Simulation summary

crystal, symmetry, case, method, result, experiment
Ru2P, #62, NM calculation, r2SCAN meta-GGA, density ρ 9.82 g/cc; atomisation energy per atom 5.77 eV per atom; density of states at the Fermi level 0.674 per eV per atom, Ru2P (Pnma): density 9.855 g/cm³ (x-ray)
Hf4N5, #87, -, r2SCAN meta-GGA, density ρ 11.53 g/cc; signed distance to the hull of all other phases (positive above) 33 meV per atom; atomisation energy per atom 7.34 eV per atom; density of states at the Fermi level 0.16 per eV per atom, -
TiPt2, #71, -, r2SCAN meta-GGA, density ρ 15.90 g/cc; signed distance to the hull of all other phases (positive above) 43 meV per atom; atomisation energy per atom 6.29 eV per atom; density of states at the Fermi level 0.57 per eV per atom, -
Ba2CoMoO6, Fm-3m, -, r²SCAN+U, density ρ 6.56 g/cc; signed distance to the hull of all other phases (positive above) -36 meV per atom, -
Cs2LiCoBr6, #164, -, r²SCAN+rVV10, density ρ 4.56 g/cc; signed distance to the hull of all other phases (positive above) -4 meV per atom; atomisation energy per atom 3.11 eV per atom, -
Sc5Tl3, #140, -, r2SCAN meta-GGA, density ρ 7.39 g/cc; signed distance to the hull of all other phases (positive above) 8 meV per atom; atomisation energy per atom 3.67 eV per atom; density of states at the Fermi level 0.37 per eV per atom, -
CrSBr, #109, -, r²SCAN+rVV10, density ρ 4.29 g/cc; signed distance to the hull of all other phases (positive above) 40 meV per atom; atomisation energy per atom 3.80 eV per atom, "CrSBr (Pmmn): density 4.148 g/cm³ (single crystal, 100 K, X-ray density, single-crystal X-ray diffraction)"
CsPbBr3, #127, -, r²SCAN+rVV10, density ρ 4.87 g/cc; signed distance to the hull of all other phases (positive above) 19 meV per atom; atomisation energy per atom 3.14 eV per atom, "CsPbBr3 (orthorhombic, Pnma): density 4.87 g/cm³ (300 K)"